Calculated properties

* Sc2MgRuC [P4/mmm]: r2SCAN unscreened plasma energy of free electrons 2.97 eV, least unscreened plasma energy over polarisations 2.81 eV, lowest plasmon 15.52 eV, plasmonic quality −ε1/ε2 at 633 nm 0.03, sunlight absorbed by an opaque piece 48 %, daylight through a 10 nm film 26 %
* Y4GaGeTe2 [P2/m]: r2SCAN+rVV10 unscreened plasma energy of free electrons 2.44 eV, least unscreened plasma energy over polarisations 1.68 eV, lowest plasmon 15.02 eV, sunlight absorbed by an opaque piece 59 %, daylight through a 10 nm film 46 %, width of hyperbolic range 0.00 eV
* tetragonal Sr5In4Sn [#123]: r2SCAN unscreened plasma energy of free electrons 4.89 eV, least unscreened plasma energy over polarisations 3.83 eV, lowest plasmon 10.32 eV, plasmonic quality −ε1/ε2 at 633 nm 1.0, sunlight absorbed by an opaque piece 33 %, daylight through a 10 nm film 42 %
* hexagonal ScCuIn [#187]: r2SCAN unscreened plasma energy of free electrons 4.91 eV, least unscreened plasma energy over polarisations 3.94 eV, lowest plasmon 12.71 eV, plasmonic quality −ε1/ε2 at 633 nm 0.44, sunlight absorbed by an opaque piece 45 %, daylight through a 10 nm film 40 %
* Ca2Rh2B [C2/c]: r2SCAN unscreened plasma energy of free electrons 3.09 eV, least unscreened plasma energy over polarisations 2.43 eV, lowest plasmon 11.08 eV, sunlight absorbed by an opaque piece 48 %, daylight through a 10 nm film 31 %, width of hyperbolic range 0.00 eV
* tetragonal Mn2CoNi [#123]: r2SCAN unscreened plasma energy of free electrons 4.03 eV, least unscreened plasma energy over polarisations 3.92 eV, lowest plasmon 15.28 eV, sunlight absorbed by an opaque piece 46 %, daylight through a 10 nm film 26 %, width of hyperbolic range 0.00 eV
* orthorhombic CaPd5Sb2 [#71]: r2SCAN unscreened plasma energy of free electrons 3.77 eV, least unscreened plasma energy over polarisations 3.33 eV, lowest plasmon 13.07 eV, plasmonic quality −ε1/ε2 at 633 nm 0.37, sunlight absorbed by an opaque piece 40 %, daylight through a 10 nm film 34 %
* tetragonal Sr2HfPt4Ga3 [#115]: r2SCAN unscreened plasma energy of free electrons 3.13 eV, least unscreened plasma energy over polarisations 1.49 eV, lowest plasmon 13.23 eV, plasmonic quality −ε1/ε2 at 633 nm 0.53, sunlight absorbed by an opaque piece 42 %, daylight through a 10 nm film 38 %
* Cr3Si-type V3Pt: r2SCAN unscreened plasma energy of free electrons 2.73 eV, lowest plasmon 11.21 eV, plasmonic quality −ε1/ε2 at 633 nm 0.26, sunlight absorbed by an opaque piece 34 %, daylight through a 10 nm film 12 %, mean interband ε2 from 800 to 2500 nm 62
* orthorhombic SrLaIr2Ge4 [#38]: r2SCAN unscreened plasma energy of free electrons 4.32 eV, least unscreened plasma energy over polarisations 2.43 eV, lowest plasmon 15.20 eV, plasmonic quality −ε1/ε2 at 633 nm 0.18, sunlight absorbed by an opaque piece 45 %, daylight through a 10 nm film 36 %
* Sc3Mg [P63/mmc]: r2SCAN unscreened plasma energy of free electrons 2.66 eV, least unscreened plasma energy over polarisations 2.30 eV, lowest plasmon 12.27 eV, sunlight absorbed by an opaque piece 44 %, daylight through a 10 nm film 29 %, width of hyperbolic range 0.00 eV
* rhombohedral Y4Ag2AuAl [#166]: r2SCAN unscreened plasma energy of free electrons 3.58 eV, least unscreened plasma energy over polarisations 3.48 eV, lowest plasmon 11.81 eV, plasmonic quality −ε1/ε2 at 633 nm 0.06, sunlight absorbed by an opaque piece 45 %, daylight through a 10 nm film 37 %
* MgGa6Sn2 [C2/m]: r2SCAN unscreened plasma energy of free electrons 7.80 eV, least unscreened plasma energy over polarisations 7.21 eV, lowest plasmon 13.65 eV, plasmonic quality −ε1/ε2 at 633 nm 1.7, sunlight absorbed by an opaque piece 13 %, daylight through a 10 nm film 10 %
* tetragonal Y4Te7 [#111]: r2SCAN+rVV10 unscreened plasma energy of free electrons 3.77 eV, least unscreened plasma energy over polarisations 0.68 eV, lowest plasmon 1.42 eV, width of clear window above plasmon 0.00 eV, sunlight absorbed by an opaque piece 61 %, daylight through a 10 nm film 60 %
* tetragonal ordered SrPd2Sn1.5Si0.5 [#115]: r2SCAN unscreened plasma energy of free electrons 4.99 eV, least unscreened plasma energy over polarisations 3.37 eV, lowest plasmon 11.93 eV, plasmonic quality −ε1/ε2 at 633 nm 1.2, sunlight absorbed by an opaque piece 31 %, daylight through a 10 nm film 46 %
* tetragonal Ti2VRu3 [#123]: r2SCAN unscreened plasma energy of free electrons 3.44 eV, lowest plasmon 10.92 eV, sunlight absorbed by an opaque piece 40 %, daylight through a 10 nm film 8 %, mean interband ε2 from 800 to 2500 nm 37